Computed values

Compound, Space group, Case, Functional, V/N [Å³/atom]
AlSn, P-6m2, -, DFT-PBE, 25.4
Ti2NbN3, Immm, -1% biaxial strain in the (100) plane, DFT-PBE, 9.9